Computed values

Task: estimate the r2SCAN result for Sc3RuGa3Si2 in P-62m.
Answer: ΔE<sub>f</sub> -0.7 eV/atom

Q: What does r2SCAN give for HfPdZnAl in F-43m?
A: The computed electronic band gap is 0.0 eV.

Task: estimate the r2SCAN result for LiGeSbSe<sub>3</sub> in P3m1.
Answer: computed direct band gap with SOC 0.78 eV

Q: What does r2SCAN give for FePtCu2 in I4/mmm?
A: The magnitude of m<sub>s</sub>(Fe) with SOC is 3.26 μB, the magnitude of m<sub>s</sub>(Pt) with SOC is 0.27 μB and the total spin magnetic moment with spin-orbit coupling is 3.54 μB per formula unit.